DFT results

According to r2SCAN with HSE06 band edges, Al vacancy in GaAlP2 (R3m) has a charge-state transition level (3+/+) referenced to the VBM of 0.67 eV, a charge-state transition level (3+/+) under the CBM of 1.59 eV, a charge-state transition level (2-/3-) referenced to the VBM of 1.58 eV and a charge-state transition level (2-/3-) under the CBM of 0.68 eV. At the HSE06 level, the (102) surface of CdBeTe2 (I-42d) (ending in Te over Cd2Be2Te2, from the bulk band edges) shows an EA of 2.99 eV.